Simulation summary

Li₂BaMg in Fm3̄m / r²SCAN / formation energy from the elements 0.05 eV/atom
Na₂MgI₄ in I4̄ / r²SCAN / computed Eg 4.29 eV
Na₂Zn in I4/mmm / r²SCAN / mass per unit volume 2.29 g/cc / E_coh 1.09 eV/atom / total density of states (TDOS) at EF 0.443 per eV per atom
CeCu₃Co₄O₁₂ in Im3̄ / r2SCAN+U / formation energy from the elements -1.41 eV/atom
Bi₂SiO₅ in C2, non-spin-polarized / r²SCAN / formation energy from the elements -1.95 eV/atom
GaB₄O₆N in P6₃mc / r²SCAN / average volume per atom 7.8 Å³ per atom
CsAgH₂ in I4/mcm / AFQMC on cohesion (with the RPA's size correction) / E_coh (AFQMC) 2.17 eV/atom / relative correlation contribution to the cohesive energy 40 %
Ra₂BaWO₆ in R3̄ / HSE / magnetic moment per atom 0.00 μB/atom
CeIr₂ in Fd3̄m, non-spin-polarized / GGA-PBE / bulk modulus K 195 GPa
Ba₂Cr(BO₃)₂ in C2/m / r²SCAN / mass per unit volume 4.84 g/cc / formation energy with respect to competing phases 25 meV per atom / E_coh 6.16 eV/atom
Ac₂NiVO₆ in C2/m / r2SCAN+U / mass per unit volume 8.81 g/cc / formation energy with respect to competing phases -10 meV per atom
CaNb₂N₂ in R3̄m / r²SCAN / magnetic moment per atom 0.00 μB/atom
Sr₄CrSe₅ in P2₁/m / r2SCAN+rVV10 / highest magnetic moment on any atom 3.39 μ_B / μ_0M_s 0.00 T / FM stabilisation energy against the most favourable competing order -20.7 meV per magnetic atom
LiPt₂Zn in I4/mmm / r²SCAN / formation energy from the elements -0.63 eV/atom
KSrBi in Pnma / HSE / computed Eg 1.28 eV
PbEuS₂ in P4/mmm / r2SCAN+rVV10 (remark: the magnetic order is undecided) / magnetic moment per atom 0.00 μB/atom
EuRe₂B₆ in Immm / r²SCAN / bulk modulus K 256 GPa
Rb₂TiSe₃ in Cmcm / GGA-PBE / average volume per atom 33.3 Å³ per atom
IrVO4 in P2/c / r²SCAN / average volume per atom 10.0 Å³ per atom
Sn in P43212 / GGA-PBE / computed Eg 0.00 eV; vs observed: Sn (α): band gap 0.0 eV (0 K, direct)
LiCoGe in P6₃/mmc / a learned potential, on a structure that the potential relaxed and DFT didn't / volume after relaxation with a machine-learning interatomic potential instead of DFT 12.30 Å³ per atom / energy of formation ΔEf from a machine-learned interatomic potential at the geometry optimized with that potential rather than DFT -0.210 eV/atom / machine-learned force field energy above the hull of competing phases (MLFF-optimised geometry, not optimised by DFT) 79 meV per atom
LuPdIn in P6̄2m / r²SCAN / average volume per atom 20.7 Å³ per atom
LiTaS3 in Cm / r²SCAN / mass per unit volume 4.64 g/cc / formation energy with respect to competing phases -6 meV per atom / E_coh 4.90 eV/atom
KAlSi₂S₆ in P1 / r²SCAN / average volume per atom 23.2 Å³ per atom
K₂AgF₆ in C2/m / HSE / average volume per atom 15.7 Å³ per atom
YAg₂Ge₂ in I4/mmm / r²SCAN / formation energy from the elements -0.39 eV/atom
MnFeS₂ in Pna2₁ / r²SCAN / formation energy from the elements -0.80 eV/atom
K₂NaBF₆ in Fm3̄m / GW (G₀W₀@r2SCAN) / computed Eg 12.03 eV
SrPtSn in Pnma / GGA-PBE / formation energy from the elements -0.85 eV/atom
CrAsO3 in Pnma / GGA-PBE / magnetic moment per atom 0.00 μB/atom
Mn₇Cl₈ in R3m / r2SCAN+rVV10 (remark: the magnetic order is undecided) / highest magnetic moment on any atom 4.14 μ_B / μ_0M_s 0.10 T / FM stabilisation energy against the most favourable competing order -146 meV per magnetic atom
ScMn₆Ga₂Ge₄ in P6/mmm / GGA-PBE / highest magnetic moment on any atom 1.94 μ_B / μ_0M_s 0.68 T / magnitude of the spin polarization at the Fermi level 37 % / FM stabilisation energy against the most favourable competing order 30 meV per magnetic atom